## monoclinic Ba4GeO3 (space group P21/m), (101) slab
RPBE results
remark: on (101), N next to Ba, H to Ba and O
RPBE energy barrier for NH3 dissociation from the molecularly adsorbed state: 0.33 eV
RPBE transition-state energy for NH3 dissociation: -0.11 eV